Task: estimate the r²SCAN result for InGaZnO4 (R3m) with Ti on 25% of the In sites (3.1×10²¹ cm⁻³) (crystal with Ga and Zn in separate layers, periodic array of neutral dopants, at the undoped r2SCAN lattice, no spin-orbit coupling) (remark: not checked against measurements; dopant states pin the Fermi level, so the carrier count is an estimate).
Answer: mean energy of the second-lowest majority-spin Ti d level in the conduction band (above the valence band edge) 3.46 eV, bottom of the second-lowest majority-spin Ti d level in the conduction band (above the valence band edge) 3.27 eV, top of the second-lowest majority-spin Ti d level in the conduction band (above the valence band edge) 3.57 eV, filling of the second-lowest majority-spin Ti d level in the conduction band 0.0 % and share on Ti of the second-lowest majority-spin Ti d level in the conduction band 78 %

Task: estimate the LAK on r2SCAN geometries result for β-Ga$_{2}$O$_{3}$ (space group C2/m) doped with 1.6×10²¹ cm⁻³ Ti (4.17% substitution on the Ga sublattice) (periodic supercell, dopant charge state q = 0, site next to 6 O, undoped r2SCAN cell parameters, site point group m, SOC not included) (remark: not checked against measurements; dopant states pin the Fermi level, so the carrier count is an estimate).
Answer: mean energy of the second-lowest majority-spin Ti d level in the conduction band (above the valence band edge) 4.81 eV, bottom of the second-lowest majority-spin Ti d level in the conduction band (above the valence band edge) 4.63 eV, top of the second-lowest majority-spin Ti d level in the conduction band (above the valence band edge) 5.12 eV, filling of the second-lowest majority-spin Ti d level in the conduction band 0.0 % and share on Ti of the second-lowest majority-spin Ti d level in the conduction band 82 %